compound & case & theory & remark & segregation energy from a substitutional site in bulk W (negative if bound) [eV] \\
\hline
Ti segregated at the Σ9 (221)[1-10] symmetric tilt grain boundary in bcc W & one solute per 0.90 nm² of GB, occupying the W site that is most compressed & DFT (r2SCAN) & this method missed its lab check & 0.20 \\